Calculated properties

Compound & Case & Theory & Remark & Result \\
\hline
H$_{2}$O on NH$_{2}$-functionalized α-cristobalite SiO$_{2}$(101) (4.9 NH$_{2}$ per nm²) & molecularly adsorbed at 0.61 per nm² & r2SCAN+rVV10 & the surface is metastable, as it has a lower form & deformation energy of the surface 0.07 eV; deformation energy of the adsorbate 0.01 eV; interaction energy of the deformed adsorbate and surface -0.65 eV; nonlocal dispersion term of the adsorption energy -0.09 eV; zero-point energy change on adsorption 0.09 eV; highest harmonic wavenumber of the adsorbate 3790 cm-1 \\
InGaZnO$_{4}$ quenched into the amorphous state at 270 K ps⁻¹ & O atom (neighbours Ga at 1.83 Å (which has 4 O), Ga at 1.85 Å (4 O), In at 2.30 Å (3 O); 2.96 Å from the defect) at an O vacancy holding one H (charge -1; as H on metal; the missing O was bonded to 2 In and 1 Zn; nearest metals In at 1.9 Å, In at 2.0 Å, In at 2.6 Å, Ga at 3.2 Å and Ga at 3.3 Å) & r2SCAN ΔSCF & not checked against measurements; a learned potential made the glass; metals trap two of the electrons, and in HSE06 such forms are almost never as stable as charge +1; includes a lasting rearrangement of the glass; without the cell's charged background, about 0.2 eV higher per unit of positive charge & core-level O 1s binding-energy shift (relative to its element's mean in the defect-free film) 0.28 eV \\